{"compound": "Ga₂TeSe₂", "space_group": "P1, no. 1", "method": "DFT (PBEsol)", "hole effective mass (harmonic mean over directions) [m0]": 0.264}